Relaxed structures from a DFT study of N on O's site near the interface of amorphous HfO2 on amorphous In3GaZn2O8

They can include metastable forms and reference structures, such as a clean host or a free molecule. Learned potentials proposed many of the starting structures, and made any amorphous part.

A periodic cell (Ga20Hf80In60NO319Zn40, charge +4, net moment 1 μB), relaxed in HSE06:
520
Lattice="11 11 0 -11 11 0 0 0 26.6804" pbc="T T T"
O 4.357 5.801 0.327
In 1.712 9.259 0.293
O 4.298 16.752 0.328
In 1.714 20.241 0.259
O -5.929 10.986 0.5
O 5.044 11.034 0.55
Ga 0.814 4.082 0.727
O -7.528 8.273 0.711
O 3.478 8.3 0.736
Ga 0.838 15.082 0.765
O -0.508 5.395 0.92
O -0.488 16.396 0.887
In -1.366 1.833 0.953
In -1.355 12.814 0.973
O 0.389 7.8 1.131
Zn -5.905 12.852 1.076
Zn 5.078 12.908 1.104
O 0.416 18.78 1.106
Zn -4.097 7.407 1.44
Zn 6.912 7.404 1.409
O -3.972 16.313 1.419
O -3.985 5.31 1.451
O -3.565 9.655 1.476
O 7.423 9.672 1.466
O -2.147 7.356 1.58
O -2.132 18.365 1.556
In -1.367 9.388 1.817
In -1.39 20.409 1.791
O 0.594 2.593 1.887
O 1.944 5.079 1.915
O 0.725 10.211 1.944
In -9.105 11.943 1.919
O 0.599 13.594 1.907
O 0.697 21.213 1.885
In -6.154 9.509 1.964
In 4.858 9.531 1.987
In 1.902 11.948 1.988
O 1.933 16.046 2.016
In 3.674 6.531 2.113
In 3.668 17.507 2.126
Zn -3.775 11.388 2.305
Zn 7.225 11.413 2.319
In -2.095 16.279 2.317
In -2.109 5.28 2.366
Ga 0.736 6.46 2.395
O -7.428 13.138 2.384
O 3.566 13.168 2.426
Zn -5.055 15.116 2.431
Ga 0.747 17.471 2.397
O -1.753 11.4 2.494
O 9.235 11.416 2.485
O -4.551 13.267 2.501
Zn 5.953 15.133 2.497
O 6.425 13.277 2.554
O -1.837 3.212 2.765
O -5.626 7.624 2.768
O 5.398 7.631 2.76
O -1.816 14.218 2.757
O -7.884 10.414 2.901
O 3.134 10.415 2.974
Zn 3.022 3.81 3.183
O 2.13 7.333 3.281
Zn 3.039 14.808 3.322
O 2.125 18.371 3.265
O 4.609 5.03 3.432
O 4.608 16.039 3.48
O -5.222 10.7 3.55
O 5.803 10.691 3.577
O -0.479 16.94 3.645
O -0.501 5.981 3.658
In 1.575 9.228 3.746
In 1.537 20.265 3.688
Zn -6.775 11.854 3.808
Zn 4.282 11.883 3.812
O -0.699 9.102 3.919
Zn -3.192 13.386 3.925
O -0.737 20.102 3.876
In -0.008 3.344 3.976
Zn 7.777 13.452 3.995
In 0.015 14.417 3.973
O -3.064 16.653 4.206
O 0.669 1.271 4.276
O -3.097 5.631 4.256
O 0.677 12.326 4.289
In -1.006 11.121 4.537
In 9.947 11.12 4.527
In 5.806 6.589 4.633
O 1.853 3.956 4.674
In -5.218 6.591 4.678
In -1.736 7.395 4.698
In -1.736 18.389 4.666
O 1.876 14.913 4.842
O -3.696 8.1 4.853
O 7.305 8.1 4.918
O -2.944 11.649 4.952
O 8.025 11.696 4.969
In -4.349 9.932 5.315
In 6.667 9.946 5.358
O -7.504 12.306 5.481
O 3.536 12.383 5.465
O -1.2 3.66 5.63
O -3.859 14.057 5.625
O -1.156 14.706 5.643
O 3.899 6.882 5.729
O -9.123 9.345 5.734
O 7.081 14.123 5.71
O 3.834 17.907 5.681
O 1.9 9.16 5.805
Ga -2.861 15.645 5.794
Ga -2.891 4.678 5.871
In 2.637 5.218 6.099
In -9.448 12.127 6.206
In 1.584 12.327 6.201
In 2.631 16.26 6.247
O -6.239 9.694 6.328
O -4.65 16.449 6.267
O -4.647 5.558 6.389
O 4.767 9.728 6.369
Ga -7.641 8.474 6.51
O -0.221 11.047 6.54
O 10.675 11.054 6.536
O -1.014 18.935 6.525
O -1.089 7.961 6.583
Ga 3.431 8.436 6.568
Zn -5.47 14.531 6.629
Ga -6.715 11.395 6.879
Ga 4.303 11.461 6.863
Zn 5.544 14.639 6.92
Zn 0.363 9.174 6.991
In -3.349 12.408 6.951
In 7.659 12.463 6.973
Zn 0.365 20.205 6.98
O -3.561 10.348 7.203
O 7.467 10.4 7.239
O 3.848 4.063 7.267
O 0.997 5.511 7.285
O -5.407 12.549 7.399
O 5.6 12.606 7.424
O -2.184 16.364 7.412
O -2.129 5.327 7.465
O 3.862 15.285 7.546
O 1.038 16.531 7.49
In -0.403 3.955 7.628
In -0.419 15.01 7.66
O 2.762 11.398 7.839
O 0.899 2.26 7.895
O -8.224 11.307 7.913
O 0.889 13.324 7.922
Ga -1.741 18.075 7.926
Ga -1.81 7.057 7.963
O -1.878 2.335 8.099
O -1.887 13.287 8.061
Zn -4.369 16.995 8.051
Zn -4.589 6.106 8.205
O 2.826 19.136 8.249
O 2.974 8.109 8.395
In -0.593 11.604 8.532
In 10.363 11.616 8.581
O -4.535 15.002 8.668
O -3.356 18.584 8.715
Zn 1.42 6.537 8.847
O -3.397 7.581 8.795
O 6.395 15.145 8.847
O 0.615 9.68 8.933
O 0.499 20.789 8.881
Zn 1.524 17.724 8.985
In -3.973 9.701 9.095
In 7.085 9.664 9.107
Zn -8.714 12.901 9.201
In -6.519 15.378 9.249
O -0.488 7.072 9.311
O -0.522 18.023 9.31
In 2.746 10.015 9.415
Zn -5.557 12.303 9.417
Zn 5.462 12.369 9.431
Zn 2.171 13.1 9.379
In -8.335 9.798 9.549
O 5.431 6.359 9.62
O -1.914 10.056 9.64
O -6.008 10.387 9.633
O 5.045 10.425 9.572
In 4.374 15.529 9.585
O -3.691 12.149 9.731
In -2.941 14.29 9.732
In -2.901 3.418 9.777
O -0.852 4.282 9.807
O 2.815 5.427 9.765
O 9.062 10.093 9.787
O 7.321 12.345 9.774
O -0.98 15.246 9.775
O -5.693 6.503 9.863
O -6.959 13.481 9.935
O 4.046 13.519 9.928
Ga -0.593 8.837 10.187
Ga -0.473 19.801 10.245
In 3.756 7.288 10.337
O 2.71 16.7 10.279
O -0.509 1.271 10.534
O -0.504 12.178 10.48
O -8.723 11.512 10.705
O 2.389 11.549 10.731
O 1.401 19.089 10.736
Ga -1.15 5.902 10.817
Ga -1.226 16.879 10.787
In -3.989 18.004 10.921
In -3.964 7.108 11.034
O 1.67 7.138 11.058
O 6.595 9.007 11.148
O -2.952 5.3 11.18
In -7.213 7.255 11.155
O -4.27 9.173 11.208
In -2.401 11.538 11.23
O 1.669 14.024 11.159
O -3.022 16.22 11.225
O -1.794 7.665 11.316
In 8.563 11.658 11.258
O -1.855 18.641 11.278
O 1.833 3.158 11.388
O 3.5 9.076 11.352
Ga 5.101 10.074 11.535
O -7.389 9.218 11.639
Ga -5.787 10.195 11.617
In -0.363 14.024 11.567
In -0.241 3.056 11.664
O -2.449 13.655 11.714
O -2.354 2.751 11.798
In 2.129 5.151 11.803
Zn -10.279 11.325 11.799
Zn 0.812 11.33 11.792
O 0.095 9.492 11.866
In -7.545 12.881 11.904
In 3.595 12.955 11.956
O 4.307 4.627 12.13
In 2.061 15.803 12.121
O -0.103 16.244 12.142
O -0.227 20.656 12.071
O -0.106 5.195 12.233
O 5.412 11.827 12.246
O -5.626 12.012 12.233
O 4.068 15.1 12.156
O 5.138 6.671 12.379
O -5.583 6.822 12.572
N 5.242 5.316 12.733
In 1.499 8.204 12.778
In 1.262 19.287 12.814
Zn -2.918 4.225 12.913
Zn -3.194 15.022 12.911
In -1.939 19.78 13.017
In -1.733 8.737 13.107
O -2.464 10.666 13.055
O 8.133 10.765 13.062
O -0.113 12.483 13.076
O -0.115 1.451 13.198
O 2.594 17.605 13.199
Ga 5.022 16.155 13.283
O 5.114 9.751 13.583
O -8.356 11.982 13.618
O 2.626 12.027 13.586
O 2.2 6.216 13.698
O -5.702 10.047 13.688
O 6.419 15.111 13.796
O -0.386 18.46 13.85
O -0.225 7.528 13.932
Zn 5.744 7.918 13.867
Zn -5.044 8.217 13.948
O 1.18 14.9 13.931
O -3.224 7.694 14.041
O 7.626 7.757 13.997
O -4.477 13.974 13.98
O 1.207 3.711 14.081
Hf 6.265 11.325 14.213
Zn -7.593 10.271 14.262
Hf -4.812 11.875 14.309
O -1.898 15.564 14.323
Hf -0.1 16.516 14.308
O -1.731 4.57 14.417
Hf 0.05 5.598 14.351
Zn 3.339 10.399 14.365
Zn -1.335 11.659 14.497
Zn 9.548 11.677 14.541
O 2.333 8.737 14.598
Hf 1.11 12.993 14.673
O 2.193 19.763 14.664
Hf 1.085 1.576 14.856
O 4.323 16.291 15.017
O 5.215 12.88 15.087
Ga 2.554 4.206 15.154
O 0.372 10.914 15.35
O -3.083 11.609 15.318
Hf 3.106 17.953 15.308
O 0.24 21.743 15.339
Zn -2.678 17.765 15.427
O 4.13 5 15.454
Zn -2.704 6.669 15.532
Hf 3.077 7.037 15.484
O 7.923 11.342 15.457
O 4.906 7.784 15.64
O -6.145 8.018 15.585
O -6.104 12.961 15.599
O -0.668 13.421 15.589
O -0.669 2.265 15.712
Hf -5.127 14.826 15.665
Hf 5.825 14.862 15.752
O 1.43 16.909 15.773
O 1.547 5.608 16.037
O 5.614 10.614 16.091
O -3.944 16.388 16.104
O -0.944 5.941 16.249
O -5.18 10.727 16.224
O -8.23 10.898 16.163
O 2.4 13.373 16.225
O -1.056 16.901 16.197
O 2.276 2.719 16.259
O 2.97 10.727 16.322
Hf -1.738 3.823 16.399
O -4.052 5.424 16.359
O 7.495 13.776 16.386
Hf -1.823 14.851 16.378
O -3.591 13.793 16.541
Hf 1.23 9.774 16.71
Hf 1.207 20.586 16.683
Hf 4.267 12.198 16.819
O 7.549 7.793 17.037
O -3.369 7.889 17.033
Hf -5.168 8.837 17.137
Hf -6.724 11.747 17.105
O 2.292 7.825 17.19
Hf 5.738 8.873 17.189
O 2.418 18.853 17.237
Hf -3.248 11.906 17.311
O 4.674 14.328 17.312
O -0.293 8.275 17.431
Hf 7.77 11.909 17.355
O -0.32 19.216 17.367
O 0.04 15.091 17.57
Hf 0.547 17.329 17.595
O 0.003 4.027 17.698
Hf 0.544 6.419 17.724
O 9.4 10.616 17.723
O -1.602 10.662 17.677
Hf 1.929 14.283 17.908
Hf 1.832 3.34 18.101
Hf -4.041 16.914 18.102
O -2.432 4.605 18.199
O -5.389 15.338 18.162
O -2.477 15.649 18.188
O -1.798 2.004 18.331
Hf -3.946 5.969 18.335
O 5.898 12.196 18.293
O -1.798 13.052 18.267
O 5.226 7.285 18.417
O -5.771 7.412 18.383
Hf -2.029 8.788 18.39
O -6.633 9.992 18.382
O -9.777 10.602 18.441
O -5.032 12.241 18.426
Hf -2.078 19.724 18.366
O 4.445 9.804 18.526
O -3.856 9.944 18.534
O 7.13 9.93 18.459
O 1.188 10.674 18.497
O -7.57 13.013 18.59
O 3.308 12.879 18.667
O 2.091 16.167 18.663
O 2.112 5.179 18.781
O 0.83 13.123 19.129
O 0.909 1.989 19.202
Hf 10.42 11.477 19.28
Hf -0.594 11.564 19.265
O 5.894 15.804 19.29
Hf -7.473 8.137 19.357
Hf 5.202 13.968 19.426
Hf -1.034 14.668 19.434
O -2.841 18.093 19.445
Hf -1.108 3.638 19.497
O -0.376 5.915 19.527
O -2.734 7.165 19.503
Hf 3.633 8.126 19.521
Hf -5.738 13.922 19.545
O -0.394 16.892 19.466
O 1.459 18.724 19.74
O 1.518 7.726 19.787
O -1.049 9.477 20.035
Hf -5.11 10.627 20.049
Hf 5.826 10.661 20.009
O -1.052 20.401 20.011
Hf -8.53 11.666 20.081
Hf 2.432 11.697 20.107
O 6.805 13.453 20.476
O -4.12 13.696 20.525
Hf 1.461 16.779 20.614
O 3.572 17.55 20.588
O -2.372 4.534 20.75
Hf 1.475 5.794 20.702
O 3.612 6.497 20.708
O -8.307 9.715 20.707
O 4.475 12.014 20.707
O -6.477 12.052 20.677
O -1.223 12.957 20.722
O -2.337 15.537 20.714
O -1.198 1.9 20.753
O -5.988 8.998 20.817
O 2.671 9.748 20.777
O 5.003 8.995 20.932
O 0.457 3.968 20.968
O -10.369 11.141 21.007
O 0.575 11.197 21.024
O 0.425 14.999 21.004
O 4.281 14.673 21.129
Hf -1.774 17.376 21.077
Hf -1.759 6.374 21.175
Hf 0.666 9.092 21.222
O -6.651 14.745 21.157
Hf 0.674 20.04 21.202
O 7.295 10.6 21.302
O -3.717 10.682 21.396
O -8.686 12.919 21.681
O 2.252 12.941 21.719
O 0.057 17.979 21.85
O 0.067 6.991 21.897
Hf 7.401 14.486 22.013
Hf 0.323 2.128 22.079
O -3.008 7.651 22.097
Hf 0.26 13.163 22.108
Hf -3.479 14.607 22.131
O -2.964 18.636 22.107
Hf 4.356 16.496 22.184
O -4.63 5.221 22.389
Hf 4.341 5.53 22.354
O -4.633 16.297 22.359
O 2.225 16.648 22.494
O 2.194 5.625 22.584
Hf -7.112 9.118 22.587
Hf 3.84 9.185 22.657
Hf -2.807 9.555 22.686
Hf 8.194 9.557 22.654
Hf -6.834 13.143 22.672
Hf 4.107 13.164 22.66
O 1.92 8.574 22.844
O -0.799 9.402 22.821
O 1.954 19.554 22.8
O -0.795 20.409 22.796
O -2.173 5.406 23.084
O -6.769 11.019 23.078
O 4.172 11.073 23.144
O -2.217 16.315 23.071
O -6.201 7.368 23.214
O -4.797 13.387 23.249
O -2.177 2.654 23.282
O 4.729 7.421 23.305
O 6.143 13.356 23.256
O -2.063 13.616 23.309
O 4.005 15.071 23.604
O 0.587 0.682 23.701
O 4.006 4.019 23.666
O 0.574 11.697 23.74
O 0.39 3.245 23.786
Hf -3.78 6.611 23.809
O 0.436 14.277 23.825
Hf -3.742 17.63 23.819
Hf 1.339 17.861 23.815
Hf 1.313 6.886 23.877
O 7.267 8.681 24.25
O 8.602 10.946 24.232
O -3.743 8.673 24.265
O -2.386 10.928 24.258
Hf -1.316 4.221 24.544
O -7.806 12.782 24.522
O 3.2 12.868 24.584
Hf -1.271 15.219 24.579
Hf -0.498 10.255 24.719
Hf -3.46 12.703 24.696
Hf 7.502 12.726 24.696
Hf -0.506 21.258 24.687
O -7.252 9.187 24.814
O -0.096 5.913 24.925
O 3.713 9.244 24.875
O -4.869 11.217 24.928
O -0.089 16.929 24.884
O -5.272 5.81 25.01
O 5.727 5.819 24.967
O 6.121 11.206 24.951
O 2.803 17.311 25.014
O 2.798 6.318 25.06
Hf 1.159 1.904 25.246
Hf -6.875 11.097 25.25
O 0.583 19.516 25.228
O 0.584 8.515 25.263
Hf 4.116 11.159 25.302
Hf 1.159 12.912 25.281
O -2.977 3.529 25.503
O -2.621 6.279 25.488
O -2.994 14.539 25.456
O -2.592 17.287 25.475
Hf 3.839 4.36 25.638
Hf -6.531 7.386 25.621
Hf 4.474 7.428 25.61
Hf 3.849 15.321 25.584
Hf -3.724 9.902 26.095
Hf 7.292 9.914 26.08
O -0.149 0.583 26.18
O -0.417 3.131 26.185
O -1.718 9.16 26.223
O -0.153 11.566 26.219
O -0.425 14.117 26.209
O -1.705 20.172 26.207
O 2.154 3.505 26.259
Zn -4.251 4.713 26.325
O 2.146 14.541 26.274
Zn -4.26 15.712 26.296
Hf -1.006 7.118 26.382
O -5.746 14.202 26.41
O 5.279 14.164 26.355
Hf -0.967 18.135 26.355
O 6.054 8.305 26.537
O -8.614 11.287 26.491
O 2.373 11.322 26.53
O -4.958 8.294 26.555
O -3.055 11.98 26.637
O 7.951 11.976 26.63
